DFT-r2SCAN run on B6CaCo12 (space group R-3m), without spin polarization finished: ΔE_f = -0.1 eV/atom
DFT-r2SCAN run on SSe4Zn5 (space group I-4) finished: ΔE_f = -0.9 eV/atom
DFT-r2SCAN run on AlCCr2 MAX phase (space group P6_3/mmc) finished: ΔE_f = -0.1 eV/atom
DFT-r2SCAN run on Zr3S (space group Cmcm) finished: ΔE_f = -0.9 eV/atom
DFT-r2SCAN run on CrO6Pb3 (space group Cmc2_1) finished: ΔE_f = -1.6 eV/atom
DFT-HSE06 run on La4Ti3O12 (space group R-3) finished: ΔE_f = -3.5 eV/atom
revTPSS run on CoMn (space group P4/mmm) finished: ΔE_f = -0.1 eV/atom
DFT-r2SCAN run on ZrGeO4 (space group I41/a) finished: ΔE_f = -2.8 eV/atom
DFT-r2SCAN run on RhZn5 (space group Immm) finished: ΔE_f = -0.3 eV/atom
DFT-r2SCAN run on B2O6SrTi (space group R-3) finished: ΔE_f = -3.1 eV/atom
DFT-r2SCAN run on InMg2 (space group P-62m) finished: ΔE_f = -0.1 eV/atom
r2SCAN+U run on NiO3Te (space group Pnma) finished: ΔE_f = -1.2 eV/atom
DFT-r2SCAN run on LiBaPO4 (space group P63) finished: ΔE_f = -2.9 eV/atom
DFT-HSE06 run on LiNbO3-type FeGaO3 (space group R3c) finished: ΔE_f = -1.8 eV/atom
DFT-r2SCAN run on Co2YZn10 (space group Fmmm) finished: ΔE_f = -0.2 eV/atom
DFT-HSE06 run on CeO7Pa2 (space group Immm) finished: ΔE_f = -3.5 eV/atom